{"compound": "a single Y adatom on Ta(110)", "method": "r²SCAN+rVV10", "nearest-neighbor Ta distance at the lowest-energy site [angstrom]": 2.94, "adsorption height at the most stable site, measured from the clean surface's topmost atom [angstrom]": 2.38, "Bader charge at the lowest-energy site [e]": 1.12, "unsigned Hirshfeld spin moment of the adatom in its ground-state adsorption site [Bohr magnetons]": 0.00}